Simulation summary

DFT-HSE06 run on tungsten substituting for hafnium near the interface of amorphous HfO2 on amorphous SiO2, site in the amorphous HfO2 film, 0.3 Å off interface 2, CN = 7 (O) (remark: one site in one model; the glass itself may hold the carrier; includes a wider rearrangement of the stack; not converged with the cell's size; this method missed its lab check) finished: Et − Ev (-3/-4), a-HfO2 = 5.50 eV, (-3/-4) charge transition level below the CBM of amorphous HfO2 = 0.05 eV, Et − Ev (-3/-4), a-SiO2 = 5.97 eV, (-3/-4) charge transition level below the CBM of amorphous SiO2 = 1.50 eV
DFT-HSE06 run on interstitial N near the interface of amorphous HfO2 on amorphous InGaZn4O7, 0.6 Å into the amorphous HfO2 from interface 2, bonded to 3 O at charge +5, bonded to 1 Hf + 1 In + 1 O + 1 Zn at charge -1 (remark: one site in one model; includes a wider rearrangement of the stack; not converged with the cell's size; its depth differs with its charge; this method missed its lab check) finished: Et − Ev (+4/+3), a-HfO2 = 1.46 eV, (+4/+3) charge transition level below the CBM of amorphous HfO2 = 4.09 eV, Et − Ev (+3/+2), a-InGaZn4O7 = 2.13 eV, (+3/+2) charge transition level below the CBM of amorphous InGaZn4O7 = 0.34 eV, Et − Ev (+3/+2), a-HfO2 = 2.14 eV, (+3/+2) charge transition level below the CBM of amorphous HfO2 = 3.42 eV